First-principles data

## gaseous GeH2Me2⁺, doublet, cation of: dimethylgermane
ωB97X-D3(BJ) results
H–Ge–H angle: 116 degrees